Simulation summary

Formula	System	Method	Remark	Result
bare a-Al2O3 surface	surface Al atom (bonded to 3 O, and to Ru of the adsorbate; 0.5 Å below the adsorbate-free surface's top heavy atom) beside intact adsorbed RuCp2, adsorption density 0.90 nm⁻²	HSE06 ΔSCF on r2SCAN+rVV10 geometries	its lab check passed, but had no case like this; one small patch, and a learned potential made the glass; a bond of the surface opens	core-level Al 2p3/2 binding-energy shift (relative to the substrate's own line) 0.27 eV
bare AlN(10-10)	surface Al atom (bonded to 3 N, and to N of the adsorbate; 0.1 Å above the adsorbate-free surface's top heavy atom) beside intact adsorbed SiH3(NMe2), coverage 1.08 per nm²	r2SCAN ΔSCF on r2SCAN+rVV10 geometries	its lab check passed, but had no case like this; at best metastable, as a reacted form is lower	core-level Al 2p3/2 binding-energy shift (relative to the substrate's own line) 0.39 eV; initial-state part of the Al 2p3/2 shift (relative to the substrate's own line) 0.31 eV; final-state (screening) part of the Al 2p3/2 shift (relative to the substrate's own line) 0.08 eV